formula & symmetry & system & theory & remark & log10 of the bromine solubility (atoms per host atom) at 100 °C & log10 of the bromine solubility (atoms per host atom) at 400 °C & log10 of the bromine solubility (atoms per host atom) at 800 °C \\
\hline
Ta$_{2}$N & P-31m, no. 162 & Br interstitial defect, HBr and H$_{2}$ partial pressures of 1 bar each, compound formation neglected & DFT (r2SCAN) & not checked against measurements; the lowest interstitial has a host atom off its site, which may take a high barrier to reach; in the undisturbed crystal it would dissolve less, bind to vacancies more strongly and perhaps move faster; the small cell strains the interstitial, raising its energy & -115.8 & -66.6 & -43.7 \\
Pt & Fm-3m, no. 225 & Br interstitial defect, at 1 bar Br$_{2}$, assuming no compound formation & RPBE on rescaled r²SCAN geometries & not checked against measurements; run without spin, though r2SCAN would give the crystal moments; the small cell strains the interstitial, raising its energy & -94.3 & -54.5 & -36.0 \\